With PET-OMat-S (machine-learned potential), we obtain for Na₂PbI₄ (Cmmm) (biaxially strained by +2.4% in the (001) plane) a mean atomic volume of 42.2 A^3/atom.
With DFT (PBEsol), we obtain for VMoAs₂ (P-3m1) (cell parameters taken from VMoP₂) an electrical resistivity at 300 K of 18.7 micro-ohm cm.
Calculations on AlB₄N₅ (R3m) (under 5 GPa pressure) with DFT (r2SCAN) yield a frequency of the lowest Γ-point optical mode (negative values denote imaginary frequencies) of 182.7 cm^-1, a lattice thermal conductivity at 300 K, averaged over x, y and z of 212.6 W/(m·K), an in-plane (⊥ c) lattice thermal conductivity at 300 K of 276.2 W/(m·K) and a mean phonon thermal conductivity κ_ph at 300 K, excluding phonon-isotope scattering of 261.6 W/(m·K).
Calculations on KBe₄Sb₃ (P4/mmm) with MACE-MPA-0 (machine-learned potential) (remark: without LO-TO splitting) yield a highest phonon wavenumber at q = 0 (without LO–TO splitting) of 414 cm^-1.
Calculations on Zr₂Fe₂Al (Immm) (uniaxial strain ε = +1.5% along [100]) with HSE12 yield a frequency of the lowest Γ-point optical mode (negative values denote imaginary frequencies) of 149.3 cm^-1.
With DFT (PBEsol), we obtain for InSiCN (P3m1) a static ε_r of 11.5.
Calculations on Zn2GaAl3O8 (R-3m) (-1.2% biaxial strain in the (0001) plane) with PET-MAD-S 1.6 (machine-learned potential) yield a lattice thermal conductivity at 300 K, averaged over x, y and z of 25.90 W/(m·K), an in-plane (⊥ c) lattice thermal conductivity at 300 K of 24.20 W/(m·K), a c-axis phonon thermal conductivity κ_ph at T = 300 K of 29.30 W/(m·K) and a mean phonon thermal conductivity κ_ph at 300 K, excluding phonon-isotope scattering of 26.76 W/(m·K).
With DFT (r2SCAN), we obtain for Mg₂Si (Fm-3m) (uniaxial strain ε = -2.4% along [001]) a frequency of the lowest Γ-point optical mode (negative values denote imaginary frequencies) of 262.9 cm^-1.